Simulation summary

Compound; System; Method; Remark; Result
Re interstitial in a-W₂N; relaxed from the largest voids, mean over sites; r2SCAN; a learned potential made the glass; "net atomic charge of Re from Bader analysis, saddle point of the easiest hop 0.30 e; Re Bader volume in the transition state for the lowest-barrier migration hop 16.3 Å^3; on-site magnetic moment of rhenium at the saddle point of the lowest-activation-energy hop 0.0 μB; distance from Re to its nearest atom at the easiest hop's saddle 2.02 Å"
single Re atom on freestanding 1H-WSe₂ monolayer with an Se divacancy formed by removing the top and bottom Se atoms of one column; where it lands; r²SCAN+rVV10; -; "net atomic charge of Re from Bader analysis -0.30 e; μ_Re (Hirshfeld) 0.57 μB; N↑ − N↓ 1 μB; nearest-neighbor Re–W distance 2.39 Å"